DFT results

crystal  symmetry  system  method  remark  result
cubic silicon  Fd-3m  interstitial Zr in the core of the full 60° dislocation, Burgers vector 1/2⟨110⟩, line along ⟨110⟩, glide plane (111), core structure: glide set, with a 5/7 ring and its core atoms paired along the line, one defect per 15.4 Å of line  DFT-r2SCAN  this method missed its lab check  binding energy to the dislocation (positive if they attract, Fermi level 0.21 eV above the valence band) 1.53 eV; binding energy to the dislocation (positive if they attract, Fermi level 0.34 eV above the valence band) 1.55 eV
hexagonal silicon carbide  P6₃mc  interstitial Li at the core of the basal 90° Shockley partial dislocation with C core atoms, 4H polytype, Burgers vector 1/3⟨1-100⟩, line along ⟨11-20⟩, glide plane (0001), core structure: glide set, with the double-period reconstruction, one defect per 12.3 Å of line  HSE06 on r2SCAN geometries  the same calculation in r2SCAN missed its lab check in Si  binding energy to the dislocation (positive if they attract, charge +1) 0.86 eV
cubic carbon  Fd-3m  cobalt replacing carbon at the Shockley partial of 90° character, Burgers vector 1/6⟨112⟩, line along ⟨110⟩, glide plane (111), core structure: glide set, with the double-period reconstruction, one defect per 10.1 Å of line  HSE06 on r2SCAN geometries  the same calculation in r2SCAN missed its lab check in Si  binding energy to the dislocation (positive if they attract, charge 0) 3.02 eV; binding energy to the dislocation (positive if they attract, charge +1) 1.98 eV; binding energy to the dislocation (positive if they attract, charge -1) 3.48 eV; binding energy to the dislocation (positive if they attract, charge -2) 5.02 eV
cubic indium(III) phosphide  F-43m  substitutional O on the P site at the P core of the undissociated 60° dislocation, Burgers vector 1/2⟨110⟩, line along ⟨110⟩, glide plane (111), core structure: glide set, with a 5/7 ring and a single period, one defect per 16.7 Å of line  DFT-r2SCAN  this method missed its lab check in Si; includes the potential of a charged line, which depends on the cell  binding energy to the dislocation (positive if they attract, Fermi level 0.53 eV above the valence band) 1.71 eV; binding energy to the dislocation (positive if they attract, Fermi level 0.89 eV above the valence band) 1.69 eV
cubic aluminum arsenide  F-43m  substitutional C on the As site at the Al-core 90° Shockley partial, Burgers vector 1/6⟨112⟩, line along ⟨110⟩, glide plane (111), core structure: glide set, with the double-period reconstruction, one defect per 16.1 Å of line  DFT-r2SCAN  this method missed its lab check in Si; includes the potential of a charged line, which depends on the cell  binding energy to the dislocation (positive if they attract, Fermi level at mid-gap, charge +1 at the core and -1 in the bulk) 0.60 eV; binding energy to the dislocation (positive if they attract, charge -1) 0.06 eV
cubic germanium  Fd-3m  iron replacing germanium at the Shockley partial of 30° character, Burgers vector 1/6⟨112⟩, line along ⟨110⟩, glide plane (111), core structure: glide set, with its core atoms paired along the line, one defect per 16.1 Å of line  HSE06 on r2SCAN geometries  the same calculation in r2SCAN missed its lab check in Si; an electronic state is unsure  binding energy to the dislocation (positive if they attract, charge -1) 0.76 eV
AlN  P63mc  Y on Al's site at the threading screw (c-type) dislocation, Burgers vector [0001], line along [0001], lowest core structure found, one defect per 10.0 Å of line  DFT-r2SCAN  this method missed its lab check in Si  binding energy to the dislocation (positive if they attract, charge 0) 4.11 eV
cubic gold  Fm-3m  Zr solute substituting for Au at the edge dislocation with Burgers vector 1/2⟨110⟩, 1/2⟨110⟩(111) slip system, dislocation line along ⟨112⟩, one defect every 10.0 Å along the dislocation  DFT-PBEsol  the same calculation in r2SCAN missed its lab check in other metals  binding energy to the dislocation (positive if they attract) 0.07 eV
cubic gallium antimonide  F-43m  interstitial copper at the 30° Shockley partial with an antimony core, Burgers vector 1/6⟨112⟩, line along ⟨110⟩, glide plane (111), core structure: glide set, with its core atoms paired along the line, one defect per 17.3 Å of line  dielectric-dependent r2SCAN hybrid on r2SCAN geometries  the same calculation in r2SCAN missed its lab check in Si; includes the potential of a charged line, which depends on the cell; an electronic state is unsure  binding energy to the dislocation (positive if they attract, Fermi level at mid-gap, charge -1 at the core and +1 in the bulk) 0.92 eV
BAs  F-43m  O on As's site at the B core of the 90° Shockley partial, Burgers vector 1/6⟨112⟩, line along ⟨110⟩, glide plane (111), core structure: glide set, with the double-period reconstruction, one defect per 13.5 Å of line  dielectric-dependent r2SCAN hybrid on r2SCAN geometries  the same calculation in r2SCAN missed its lab check in Si; includes the potential of a charged line, which depends on the cell; an electronic state is unsure  binding energy to the dislocation (positive if they attract, Fermi level at mid-gap, charge +1 at the core and 0 in the bulk) 2.02 eV
hexagonal gallium(III) nitride  P6₃mc  interstitial hydrogen at an a-type threading edge dislocation (TED), Burgers vector 1/3⟨11-20⟩, line along [0001], glide plane (1-100), core structure: 8 ring, one defect per 10.4 Å of line  HSE06 on r2SCAN geometries  the same calculation in r2SCAN missed its lab check in Si; the clean core has a lower form, which was corrected for; the core shifts or is rebuilt, so it depends on the defects' spacing  binding energy to the dislocation (positive if they attract, charge +1) 2.60 eV; binding energy to the dislocation (positive if they attract, charge -1) 4.02 eV
ZnO  P63mc  Na on Zn's site at the threading screw (c-type) dislocation, Burgers vector [0001], line along [0001], lowest core structure found, one defect per 10.4 Å of line  DFT-r2SCAN  this method missed its lab check in Si  binding energy to the dislocation (positive if they attract, charge -1) 1.37 eV